First-principles data

La₂NiIn₅Ga₅ (I4̄m2, #119), +1.6% (001) biaxial strain, out-of-plane dimension fixed / DFT (r2SCAN) / density of states N(E) averaged over approximately EF ± 0.4 eV 0.336 states/eV per atom
TiV₃O₈ (P2/m, #10), at a pressure of 10 GPa / rSCAN / density of states N(E) averaged over approximately EF ± 0.4 eV 0.395 states/eV per atom / degree of spin polarisation around EF 99.37 % / largest on-site spin moment 1.270 μB
NbWO₅ (Pmc2₁, #26) / DFT (PBEsol) / density of states N(E) averaged over approximately EF ± 0.4 eV 0.289 states/eV per atom
WTiO4 (Pnc2) / DFT (r2SCAN) / density of states N(E) averaged over approximately EF ± 0.4 eV 0.636 states/eV per atom
MgMnZnN₃ (Cc, #9), NM calculation / DFT (r2SCAN) (remark: doubtful) / density of states N(E) averaged over approximately EF ± 0.4 eV 0.579 states/eV per atom
Ba₂FeNbO₆ (P4/mmm, #123), P4/mmm ordered phase, 33% dissimilar pairs / DFT (r2SCAN) (remark: not the ground state) / density of states N(E) averaged over approximately EF ± 0.4 eV 0.141 states/eV per atom / degree of spin polarisation around EF -53.87 % / largest on-site spin moment 4.015 μB
Zr₄V₄W₃Re (C2/m, #12) / DFT (PBE) / density of states N(E) averaged over approximately EF ± 0.4 eV 0.963 states/eV per atom
Mn₂GaAlSn₂ (P4mm, #99), FM state / LAK / density of states N(E) averaged over approximately EF ± 0.4 eV 0.434 states/eV per atom / degree of spin polarisation around EF -31.32 % / largest on-site spin moment 3.393 μB